Calculated properties

With DFT-r2SCAN, we obtain for GaRh5Ti2 (Pbam, orthorhombic) an average volume per atom of 14.0 Å³/atom.

With r2SCAN+rVV10, we obtain for the (203) surface of Sn4SI6 (C2/m) (remark: may be polar) a specific surface energy of 0.25 J/m².